Simulation summary

compound & space group & method & ΔE_H (RPBE) [eV] \\
\hline
Cu$_{2}$ZnSnTe$_{2}$Se$_{2}$(100) surface & C2, monoclinic & RPBE & 0.97 \\